Calculated properties

We ran PBE on tetragonal Ba2 Ga1 O6 Sb1 (P4/mmm) and found that its elastic constant C44 is 93.29 GPa, its VRH Poisson's ratio is 0.223, its v_L (polycrystal) is 5.923 km s⁻¹, its transverse wave speed c_T in a polycrystalline solid is 3.536 km s⁻¹ and its θ_D from the mean sound velocity is 486.2 K. When ThSbSe (P4/nmm) is calculated with SevenNet-0 (machine-learned potential), the elastic constant C44 is 19.75 GPa, the VRH Poisson's ratio is 0.361, the v_L (polycrystal) is 3.382 km s⁻¹, the transverse wave speed c_T in a polycrystalline solid is 1.578 km s⁻¹ and the θ_D from the mean sound velocity is 176.4 K. When CoCu (P-6m2) is calculated with SevenNet-l3i5 (machine-learned potential), the elastic constant C44 is 53.65 GPa. We ran PBEsol on TiRuTe (F-43m) and found that its elastic constant C44 is 58.48 GPa, its VRH Poisson's ratio is 0.339, its v_L (polycrystal) is 5.404 km s⁻¹, its transverse wave speed c_T in a polycrystalline solid is 2.666 km s⁻¹ and its θ_D from the mean sound velocity is 336.8 K. When rhombohedral ordered Ta0.4Nb0.6N (R-3m) is calculated with PET-OMat-S (machine-learned potential), the elastic constant C44 is 148.6 GPa, the VRH Poisson's ratio is 0.388, the v_L (polycrystal) is 5.865 km s⁻¹, the transverse wave speed c_T in a polycrystalline solid is 2.508 km s⁻¹ and the θ_D from the mean sound velocity is 379.5 K. We ran PET-OMat-S (machine-learned potential) on rhombohedral Ag1 Nb2 Ni3 (R-3m) and found that its elastic constant C44 is 61.39 GPa, its VRH Poisson's ratio is 0.330, its v_L (polycrystal) is 5.430 km s⁻¹, its transverse wave speed c_T in a polycrystalline solid is 2.733 km s⁻¹ and its θ_D from the mean sound velocity is 376.4 K. When tetragonal C1 Si1 W2 (P4/mmm) (in the Ta2SiC lattice) is calculated with PET-OMAD-S (machine-learned potential), the elastic constant C44 is 25.02 GPa, the VRH Poisson's ratio is 0.380, the v_L (polycrystal) is 4.596 km s⁻¹, the transverse wave speed c_T in a polycrystalline solid is 2.023 km s⁻¹ and the θ_D from the mean sound velocity is 283.5 K. When Pt is calculated with LDA, the elastic constant C44 is 79.85 GPa. In experiments on it, the C44 is 76 GPa (fcc). When tetragonal C1 Si3 (P-4m2) is calculated with PET-OMat-S (machine-learned potential), the elastic constant C44 is 105.6 GPa, the VRH Poisson's ratio is 0.246, the estimated Vickers hardness (empirical correlation) is 11.43 GPa, the v_L (polycrystal) is 9.151 km s⁻¹, the transverse wave speed c_T in a polycrystalline solid is 5.310 km s⁻¹ and the θ_D from the mean sound velocity is 713.1 K. When trigonal C1 Hf2 N2 Zr1 (P3m1) is calculated with PET-OMAD-S (machine-learned potential), the elastic constant C44 is 182.6 GPa, the VRH Poisson's ratio is 0.234, the v_L (polycrystal) is 6.243 km s⁻¹, the transverse wave speed c_T in a polycrystalline solid is 3.677 km s⁻¹ and the θ_D from the mean sound velocity is 532.4 K. We ran MACE-MPA-0 (machine-learned potential) on tetragonal In1 Na1 O1 (P4/mmm) and found that its elastic constant C44 is 31.78 GPa, its VRH Poisson's ratio is 0.244, its v_L (polycrystal) is 4.691 km s⁻¹, its transverse wave speed c_T in a polycrystalline solid is 2.730 km s⁻¹ and its θ_D from the mean sound velocity is 352.5 K. We ran MACE-MPA-0 (machine-learned potential) on rhombohedral Ga1 La2 O6 Y1 (R-3) and found that its elastic constant C44 is 32.60 GPa. When trigonal Cd6 S1 Se4 Te1 (P3m1) is calculated with MACE-MPA-0 (machine-learned potential), the elastic constant C44 is 11.67 GPa, the VRH Poisson's ratio is 0.347, the v_L (polycrystal) is 3.321 km s⁻¹, the transverse wave speed c_T in a polycrystalline solid is 1.609 km s⁻¹ and the θ_D from the mean sound velocity is 172.0 K. We ran SevenNet-0 (machine-learned potential) on rhombohedral Al1 In1 O3 (R32) and found that its elastic constant C44 is 68.60 GPa, its VRH Poisson's ratio is 0.317, its v_L (polycrystal) is 6.953 km s⁻¹, its transverse wave speed c_T in a polycrystalline solid is 3.597 km s⁻¹ and its θ_D from the mean sound velocity is 540.4 K. When rhombohedral ordered AlP0.5As0.5 (R3m) is calculated with GFN1-xTB (tight binding), the elastic constant C44 is 29.45 GPa, the VRH Poisson's ratio is 0.290, the estimated Vickers hardness (empirical correlation) is 5.070 GPa, the v_L (polycrystal) is 6.057 km s⁻¹, the transverse wave speed c_T in a polycrystalline solid is 3.294 km s⁻¹ and the θ_D from the mean sound velocity is 393.8 K. We ran MACE-MPA-0 (machine-learned potential) on tetragonal Al2 Cu1 Ni1 (P4/mmm) and found that its elastic constant C44 is 92.75 GPa.